Compound & System & Functional & Remark & CBM depth below vacuum [eV] \\
\hline
Sb$_{2}$Se$_{2}$Te & 2D slab, double layer, interlayer rotation 180°, Se–Se eclipsed across the interface & r2SCAN+D4 & doubtful & 4.07 \\
tungsten disulphide (WS$_{2}$) & 2D slab, bilayer, 180° twist, S on top of W & PBE+D3(BJ) & - & 3.92 \\
Y$_{2}$Te$_{2}$Se & 2D slab & PBE+D3(BJ) & - & 4.88 \\
gallium(II) selenide (GaSe) & 2D slab & HSE06@PBE & - & 3.48 \\
ScSbSe2Te & sheet, two layers, turned 180°, Te over Se & DFT-r2SCAN & doubtful: the smearing may have much effect on the result & 3.87 \\
BiSbSe2Te & sheet, two layers, turned 180°, Se over Se & r2SCAN+D3(BJ) & - & 4.56 \\
InGaSeTe & 2D slab, bilayer, 180° twist, Se on top of In & PBE+D3(BJ) & doubtful & 4.57 \\
indium monoselenide (InSe) & 2D slab, bilayer, 180° twist, Se on top of In & PBE+D3 & - & 4.62 \\
molybdenum diselenide (MoSe$_{2}$) & 2D slab, two monolayers in the same orientation, selenium above selenium & PBE+D3(BJ) & - & 3.89 \\
indium monosulfide (InS) & 2D slab & PBE+D3(BJ) & - & 4.50 \\
gallium(II) sulfide (GaS) & 2D slab, bilayer, 180° twist, S on top of Ga & DFT (LDA) & - & 4.13 \\
InGaS$_{2}$ & 2D slab, bilayer, 180° twist, S on top of In & PBE+rVV10L & doubtful & 4.99 \\
ScSbTe$_{3}$ & 2D slab & r2SCAN+D3(BJ) & doubtful & 3.45 \\
Cd$_{2}$PCl & 2D slab & r2SCAN+D3(BJ) & doubtful & 4.27 \\
NiClBr & 2D slab, bilayer, 180° twist, Cl on top of Ni & DFT-HSE06 & doubtful & 3.75 \\
SnSb$_{2}$Te$_{4}$ & 2D slab, two monolayers in the same orientation, tellurium above antimony & DFT-PBE & - & 4.26 \\
Sb2SSeTe & sheet, two layers, parallel, Te over S & r2SCAN+D3(BJ) & doubtful & 5.61 \\
germanium carbide (GeC) & 2D slab, bilayer, parallel stacking, C above a hollow site & rev-vdW-DF2 & doubtful & 3.52 \\
PbBr2 & sheet, two layers, parallel, Br over a deeper Br & optB88-vdW & - & 4.47 \\
CdInAlS4 & sheet, two layers, turned 180°, S over a deeper S & r2SCAN+rVV10 & doubtful & 3.93 \\
indium sulphide (In$_{2}$S$_{3}$) & 2D slab, bilayer, 180° twist, S on top of In & HSEsol & doubtful & 5.85 \\
BiSbTe$_{3}$ & 2D slab, two monolayers in the same orientation, tellurium above tellurium & DFT (LDA) & - & 4.62 \\
MoSTe & 2D slab, bilayer, parallel stacking, Te above a hollow site & PBE+D3(BJ) & doubtful & 5.79 \\
SbGaSe$_{2}$S & 2D slab, bilayer, 180° twist, Se on top of S & r2SCAN+rVV10 & doubtful & 4.83 \\